Computed values

Task: estimate the r2SCAN+rVV10 result for Pb2LaCl2F5 (space group I4/mmm).
Answer: computed band gap 4.40 eV

Q: What does DD-RSH-CAM with spin-orbit coupling give for trigonal lithium silver gallium bromide Li3Ag14GaBr18 (space group P31m, no. 157)?
A: The computed band gap is 2.99 eV.